Calculated properties

Calculations on PSBr in P21/c with r2SCAN+D4 yield a magnetic moment per atom of 0.00 μB/atom.